{"compound": "Al2Ga2P3As", "space_group": "Pm, no. 6", "system": "under uniaxial strain of -1.6% in the [100] direction", "method": "LDA", "hole eff. mass (directional harmonic avg.) [m_e]": 0.308, "E(ε) − E(0) [meV atom⁻¹]": 2.730, "tension-positive uniaxial stress [GPa]": -2.641}